r2SCAN+rVV10 gives initially bare rutile GeO2(110), after replacing 2.8 O per nm² by S (surface area of 1.07 nm² per cell) (remark: sensitive to the slab's thickness) a highest occupied level of the slab's upper half (relative to vacuum) of -7.12 eV and a lowest unoccupied level of the slab's upper half (relative to vacuum) of -5.88 eV.
r2SCAN+rVV10 gives the reaction Zr-O-H* + InMe3 → Zr-O-InMe2* + CH4 (next cycle's ligand exchange; following O-H* + ZrCl4 → O-ZrCl3* + HCl and then O-ZrCl3* + H2O → O-ZrCl2(OH)* + HCl and then O-ZrCl2(OH)* + H2O → O-ZrCl(OH)2* + HCl and then O-ZrCl(OH)2* + H2O → O-Zr(OH)3* + HCl; the grafted Zr is bonded to one O and one OH of the surface) on α-cristobalite SiO2(101) with a single-silanol density of 4.9 nm⁻² (in-plane supercell area of 1.63 nm²) (remark: other bonds change too) a highest occupied level of the slab (after the step, with any gaseous product gone, relative to vacuum) of -6.41 eV, a lowest unoccupied level of the slab (after the step, with any gaseous product gone, relative to vacuum) of -1.35 eV and a change in the cell's outward dipole (after the step, with any gaseous product gone, from the surface before the step) of 0.08 e Å.
r2SCAN+rVV10 gives the reaction CH4(g) + H* → CH3* + H2(g) (exchange with a surface group; the two bonds swap partners) at a surface Si atom on H/3C-SiC(001)-2×1 (A = 1.52 nm² per surface cell) (remark: not checked against measurements) an adsorption energy before reaction (negative if bound) of -0.10 eV, a reaction energy (from the separated reactants to the separated products) of 0.33 eV, a reaction energy (from the separated reactants to the adsorbed products, before desorption) of 0.30 eV and a desorption energy of the gaseous product of 0.03 eV.
DD-r2SCAN gives the Se(O) defect in β-gallium sesquioxide (space group C2/m) (oxygen site having 3 gallium neighbours, mean distance 1.91 Å, excess of spin-up over spin-down worth 1 μB at charge +3 and 0 μB at charge +2) (remark: one charge is never the lowest (negative U); such values missed their lab check) a vertical emission energy if radiative (electron capture at charge +3) of 2.86 eV and a vertical photoionization energy (electron release from charge +2) of 5.27 eV.